Computed values

With optB88-vdW//rev-vdW-DF2, we obtain for CN* → C* + N* on Mo(321) (remark: not checked against measurements) a reaction energy (each species adsorbed separately) of -0.23 eV.
With rev-vdW-DF2//r2SCAN+rVV10, we obtain for the reaction SiMe2(nBu)(NMe2) → SiMe2(nBu)* + NMe2* (SiMe2(nBu)(NMe2) = butyl(dimethylamino)dimethylsilane) on clean (0001) surface of ruthenium (slab cell with a surface area of 1.01 nm²) (remark: not checked against measurements) a reaction energy (from the separated reactants to the adsorbed products, with the surface annealed) of -1.93 eV.